Calculated properties

According to HSE06, B2 W0.5Mo0.5 (remark: doubtful: it includes the strain energy of another functional's geometry) has a relative energy vs. the Cmmm polymorph of -7.63 meV/atom.
At the BEEF-vdW level, orthorhombic Ta2O5 (space group Pbam, No. 55) shows a relative energy vs. the Cmmm polymorph of 56.87 meV/atom.